Simulation summary

| compound | case | functional | remark | result |
|---|---|---|---|---|
| free-standing fluorite (Fm-3m) CeO₂(100) slab with 6 cation layers | NH₃ coverage of 1 per 29 Å² on each side | one-shot HSE06 on r2SCAN+rVV10 orbitals and geometries | not checked against measurements | specific surface energy (mean of both faces, relative to the crystal and free NH3 at 0 K) 1.2 J m-2; energy relative to the bulk cubic (fluorite, Fm-3m) phase and free NH3 at 0 K 355.1 meV per cation; adsorption energy per NH₃ relative to the bare film (negative if favorable) -0.645 eV |
| regular Si-N bond near the interface of nitrided SiO2 on the polar faces of 4H-SiC | 0.3 Å into the amorphous SiO2 from interface 1, the Si face, (0001), of 4H-SiC against nitrided SiO2, total charge 0, reaction: Si-N + H2 → Si-H + H-N | HISS + transition-state theory with a kT/h prefactor | one path at one site in one model; more than one step, with one saddle converged; not checked against measurements | log10 of the ZPE-corrected forward rate constant in s⁻¹ at 125 °C -14.8; log10 of the ZPE-corrected forward rate constant in s⁻¹ at 400 °C -3.3; log10 k_r (s⁻¹, ZPE-corrected, T = 125 °C) -4.7; log10 k_r (s⁻¹, ZPE-corrected, T = 400 °C) 2.7 |